r²SCAN run on GaS₃Sc [C2/c, No. 15] finished: magnetic moment per atom = 0.0 μB/atom